- TiW2Si2C5 [P3m1], Al-for-Si substitution (AlSi) (site 2 of 2), 1 in every 8 substituted: TM density of states within about 0.4 eV of the Fermi energy 0.375 states/eV per atom
- Co3FeSi4 [R3], neutral antisite Si on the Fe sublattice (SiFe), 32-atom simulation cell: r2SCAN density of states within about 0.4 eV of the Fermi energy 0.350 states/eV per atom, total magnetic moment per cell 0.000 μB, max. atomic spin moment ms 0.000 μB
- Ti2NbTa2C5 [R-3m], neutral Ta vacancy, 40-atom cell: HSE06 density of states within about 0.4 eV of the Fermi energy 0.203 states/eV per atom
- InCoRhHf [I-4m2]: PBEsol density of states within about 0.4 eV of the Fermi energy 0.565 states/eV per atom, max. atomic spin moment ms 0.992 μB
- Y6Si2SbTe3 [P-1]: LDA density of states within about 0.4 eV of the Fermi energy 0.252 states/eV per atom
- Al2Zn2Ca [I4/mmm]: rev-vdW-DF2 density of states within about 0.4 eV of the Fermi energy 0.344 states/eV per atom
- In3Ir [P4_2/mnm], Ge-for-In substitution (GeIn) (8-fold site), 1 in every 24 substituted: r2SCAN+SOC density of states within about 0.4 eV of the Fermi energy 0.319 states/eV per atom
- Sc4Pd2AuAg [R-3m], neutral Pd-on-Au antisite, 32-atom cell: TM density of states within about 0.4 eV of the Fermi energy 0.812 states/eV per atom
- δ-Al3Pd2 [P-3m1], In-for-Pd substitution (InPd), 1 in every 18 substituted: HISS density of states within about 0.4 eV of the Fermi energy 0.173 states/eV per atom
- RuPb8 [P-62m]: rev-vdW-DF2 density of states within about 0.4 eV of the Fermi energy 0.575 states/eV per atom
- Ir6WTa [P4/mmm], neutral missing Ir atom (VIr) (site 2 of 2), 32-atom simulation cell: SOGGA density of states within about 0.4 eV of the Fermi energy 0.468 states/eV per atom
- Mg2ZrPt9 [P4/mmm], Zn substituting for Pt (site 1 of 4), 1 in 18: HSE06 density of states within about 0.4 eV of the Fermi energy 0.468 states/eV per atom
- Ga2Nb5Sb [I4/mcm], neutral missing Nb atom (VNb) (11-fold site), 32-atom simulation cell: r2SCAN+SOC density of states within about 0.4 eV of the Fermi energy 0.467 states/eV per atom
- In4N2PAs [P3m1], neutral N-on-P antisite, 32-atom cell: rSCAN density of states within about 0.4 eV of the Fermi energy 0.094 states/eV per atom
- RhCoNb2 [C2/m]: r2SCAN+rVV10 density of states within about 0.4 eV of the Fermi energy 0.967 states/eV per atom
- PtRu3 [P6_3/mmc], Ag-for-Ru substitution (AgRu), 1 in every 18 substituted: r2SCAN density of states within about 0.4 eV of the Fermi energy 1.071 states/eV per atom
- TaPt3TeSe7 [Pm]: r2SCAN+D3(BJ) density of states within about 0.4 eV of the Fermi energy 0.354 states/eV per atom
- Au4Nb [I4/m]: r2SCAN (remark: doubtful: the average over energy may be far from the value at the Fermi level itself, and can even change the other way) density of states within about 0.4 eV of the Fermi energy 0.722 states/eV per atom
- Sn2AlPd6 [P-62m], Zn-for-Sn substitution (ZnSn), dopant: Zn, 25%: optB88-vdW density of states within about 0.4 eV of the Fermi energy 0.382 states/eV per atom
- Ga2ZnSc3 [P4/mmm], Si-for-Ga substitution (SiGa), 1 in every 8 substituted: PBEsol density of states within about 0.4 eV of the Fermi energy 0.566 states/eV per atom
- 1T-PdSe2, Pt-for-Pd substitution (PtPd), 1 in every 9 substituted: HSE06 density of states within about 0.4 eV of the Fermi energy 0.268 states/eV per atom
- Mg2CuPt11Ga2 [I4mm], middle pair: PBEsol density of states within about 0.4 eV of the Fermi energy 0.637 states/eV per atom, binding energy Eb of the defect pair (negative for attraction) -0.446 eV
- NiAs-type TiSe [P6_3/mmc]: r2SCAN density of states within about 0.4 eV of the Fermi energy 0.672 states/eV per atom
- SnPd4Ca2Ge3 [C222], Zn-for-Ge substitution (ZnGe) (4-fold site), 1 in every 9 substituted: LDA density of states within about 0.4 eV of the Fermi energy 0.483 states/eV per atom